DFT results

Task: estimate the DFT-PBEsol result for tetragonal ordered AlP$_{0.5}$Sb$_{0.5}$ (P$\bar{4}$m2, No. 115).
Answer: bulk modulus B 67 GPa

Task: estimate the DFT (LDA) result for rock-salt AlAs (Fm$\bar{3}$m, No. 225).
Answer: bulk modulus B 93 GPa
Measurements on AlAs (zincblende, F-43m) find a bulk modulus of 77 GPa.

Task: estimate the PET-MAD-S 1.6 (machine-learned potential) result for Cu2GaAlTe4 (I-4).
Answer: bulk modulus B 52 GPa

Task: estimate the r2SCAN+SOC result for Sc2InAlN4 (P4/mmm).
Answer: bulk modulus B 203 GPa

Q: What does DFT-PBE give for InP (P63/mmc)?
A: The bulk modulus B is 71 GPa.
In experiments on InP (F-43m), the bulk modulus is 72.7 GPa.

Q: What does MACE-MPA-0 (machine-learned potential) give for orthorhombic ZrY$_{2}$O$_{5}$ (Pnma, No. 62)?
A: The bulk modulus B is 115 GPa.

Q: What does DFT-PBEsol give for wurtzite GaAs?
A: The bulk modulus B is 71 GPa.
In the lab, GaAs (F-43m) shows a bulk modulus of 75.5 GPa (300 K, adiabatic).

Q: What does PET-OMAD-S+D3(BJ) (machine-learned potential) give for HfSiC2 (R3m)?
A: The bulk modulus B is 172 GPa.